Compound; Space group; Case; Functional; Computed band gap [eV]
triclinic Lu1 S4 Te2 Y3; P1; Cm order; DFT-HSE06; 2.60